compound & symmetry & case & method & remark & result \\
\hline
NiRh$_{2}$Ga$_{3}$ & #123 & - & BLYP & - & DOS within ~0.2 eV of E$_{F}$ 0.515 states/eV per atom \\
ordered In$_{0.8}$Ga$_{0.2}$Sb & #160 & - & revTPSS & - & DOS within ~0.2 eV of E$_{F}$ 0.043 states/eV per atom \\
ordered Cd$_{0.5}$Zn$_{0.5}$GeBi$_{2}$ & #82 & -4.5% biaxial strain in the (001) plane, other dimensions held & DFT-PBEsol & - & DOS within ~0.2 eV of E$_{F}$ 0.105 states/eV per atom; E$_{strained}$ − E$_{unstrained}$ 41.91 meV/atom; mean in-plane stress σ$_{∥}$ (positive = tensile) -5.077 GPa \\
SrPdSb & #187 & - & LAK & - & DOS within ~0.2 eV of E$_{F}$ 0.506 states/eV per atom; average v$_{F}$ 6.045 10⁵ m/s \\
ScCoZn & #74 & - & DFT-r2SCAN & - & DOS within ~0.2 eV of E$_{F}$ 0.638 states/eV per atom; G$_{VRH}$ 61.18 GPa; polycrystalline Young's modulus (Hill) 158.5 GPa; Poisson's ratio from the Hill-averaged bulk and shear moduli 0.295; polycrystalline longitudinal sound velocity 5.721 km s⁻¹; isotropic aggregate V$_{S}$ 3.083 km s⁻¹ \\
Hf$_{2}$MoIn & #123 & - & DFT-r2SCAN & - & DOS within ~0.2 eV of E$_{F}$ 0.505 states/eV per atom; average v$_{F}$ 4.443 10⁵ m/s \\
HfNi$_{5}$ & #65 & -1.5% biaxial strain in the (100) plane & DFT (LDA) & doubtful: the average over energy may be far from the value at the Fermi level itself, and can even change the other way & DOS within ~0.2 eV of E$_{F}$ 1.001 states/eV per atom \\
Heusler ScCu2In & Fm-3m & +2% biaxial strain in the (001) plane & WC & - & DOS within ~0.2 eV of E$_{F}$ 0.383 states/eV per atom; average v$_{F}$ 5.830 10⁵ m/s \\